Simulation summary

According to vdW-DF-cx, trigonal AlPbO$_3$ (P$\bar{3}$1m) (remark: doubtful: it includes the strain energy of another functional's geometry) has an E$_f$ of -2.03 eV/atom.

According to PET-OMAD-S (machine-learned potential), In4C2SSe (I-4) has an E$_f$ of 0.19 eV/atom.